When YbYH₂O₄ [Pm] is calculated with GGA-PBEsol, the mean Yb-site bond distance (CN = 7) is 2.279 Å.